Calculated properties

1. CsPb2F5 in I-4m2: PBE0 theoretical VBM–CBM gap 5.07 eV